At the PET-OMat-S (machine-learned potential) level, NaAg2TlSe2 (sodium silver thallium selenide) (P-3m1, No. 164) (remark: without LO-TO splitting) shows a maximum zone-center phonon frequency (no LO-TO splitting) of 148 cm^-1.
At the PBEsol level, As1 S4 Sc1 (I-4, No. 82) (remark: without LO-TO splitting) shows a maximum zone-center phonon frequency (no LO-TO splitting) of 399 cm^-1.
At the PBEsol level, intermetallic PdCu4 (Immm, No. 71) (remark: without LO-TO splitting) shows a maximum zone-center phonon frequency (no LO-TO splitting) of 242 cm^-1.
According to PET-OMat-S (machine-learned potential), C1 Ge7 Si2 (R3m, No. 160) (remark: without LO-TO splitting) has a maximum zone-center phonon frequency (no LO-TO splitting) of 607 cm^-1.
According to MACE-MPA-0 (machine-learned potential), RbCsO6 (rubidium cesium oxide) (Cmmm, No. 65) (remark: doubtful: it relaxed to a cell whose proportions differ from the given one's by over 8%; without LO-TO splitting) has a maximum zone-center phonon frequency (no LO-TO splitting) of 1245 cm^-1.
At the PBEsol level, Cd1 S2 Se2 Zn3 (Pmm2, No. 25) (remark: without LO-TO splitting) shows a maximum zone-center phonon frequency (no LO-TO splitting) of 306 cm^-1.
At the PBEsol level, Pt2NiAg3 (C2/m) (remark: without LO-TO splitting) shows a maximum zone-center phonon frequency (no LO-TO splitting) of 211 cm^-1.
At the SevenNet-0 (machine-learned potential) level, Nb6C5S (P-31m) (remark: without LO-TO splitting) shows a maximum zone-center phonon frequency (no LO-TO splitting) of 630 cm^-1.
At the HSE06 level, plutonium disilicide (P6/mmm, No. 191) (remark: not the ground state; doubtful; without LO-TO splitting) shows a maximum zone-center phonon frequency (no LO-TO splitting) of 255 cm^-1.
According to PET-OMat-S (machine-learned potential), intermetallic NbCu8 (I4/mmm, No. 139) (remark: without LO-TO splitting) has a maximum zone-center phonon frequency (no LO-TO splitting) of 229 cm^-1.
At the PET-OMat-S (machine-learned potential) level, Mg3LiHg2 (P4/mmm) (remark: without LO-TO splitting) shows a maximum zone-center phonon frequency (no LO-TO splitting) of 297 cm^-1.
At the r²SCAN+D3(BJ) level, Na2PdI6 (sodium palladium iodide) (R-3, No. 148) (remark: without LO-TO splitting) shows a maximum zone-center phonon frequency (no LO-TO splitting) of 197 cm^-1.
According to EAM (force field), intermetallic Fe4CoPd2Ni (P4/mmm, No. 123) (remark: without LO-TO splitting) has a maximum zone-center phonon frequency (no LO-TO splitting) of 257 cm^-1.
According to PET-OMat-S (machine-learned potential), intermetallic Fe5Co2Ni (Cmm2, No. 35) (remark: without LO-TO splitting) has a maximum zone-center phonon frequency (no LO-TO splitting) of 295 cm^-1.
At the rVV10 level, Ge1 Hg1 Te1 (P3m1, No. 156) (remark: without LO-TO splitting) shows a maximum zone-center phonon frequency (no LO-TO splitting) of 151 cm^-1.
At the PBEsol level, TiRu4Ge3 (titanium ruthenium germanide) (I4/mmm, No. 139) (remark: without LO-TO splitting) shows a maximum zone-center phonon frequency (no LO-TO splitting) of 314 cm^-1.
According to rVV10, MoTi2SnS8 (molybdenum titanium tin sulfide) (P3m1, No. 156) (remark: without LO-TO splitting) has a maximum zone-center phonon frequency (no LO-TO splitting) of 371 cm^-1.
At the PBEsol level, PuRu3C (plutonium ruthenium carbide) (Pm-3m, No. 221) (remark: without LO-TO splitting) shows a maximum zone-center phonon frequency (no LO-TO splitting) of 482 cm^-1.
At the MACE-MPA-0+D3(BJ) (machine-learned potential) level, C6H12N2S4 (P-1) (at 2 GPa) (remark: doubtful: it relaxed to a cell whose proportions differ from the given one's by over 8%; without LO-TO splitting) shows a maximum zone-center phonon frequency (no LO-TO splitting) of 3196 cm^-1.
At the PET-OMat-S (machine-learned potential) level, intermetallic Y2PdMn3In4 (P-4m2, No. 115) (remark: without LO-TO splitting) shows a maximum zone-center phonon frequency (no LO-TO splitting) of 241 cm^-1.
At the PBEsol level, ZnAl2SnN4 (I-42m) (remark: without LO-TO splitting) shows a maximum zone-center phonon frequency (no LO-TO splitting) of 668 cm^-1.
At the PET-OMat-S (machine-learned potential) level, Fe5Ga4Si (iron gallium silicide) (P4/mmm, No. 123) (remark: without LO-TO splitting) shows a maximum zone-center phonon frequency (no LO-TO splitting) of 341 cm^-1.
At the PET-OMat-S (machine-learned potential) level, Fe3 O8 Sb1 Zn2 (R-3m, No. 166) (remark: without LO-TO splitting) shows a maximum zone-center phonon frequency (no LO-TO splitting) of 624 cm^-1.
According to rev-vdW-DF2, Ge2 Se1 Te1 (P4/mmm, No. 123) (remark: without LO-TO splitting) has a maximum zone-center phonon frequency (no LO-TO splitting) of 88 cm^-1.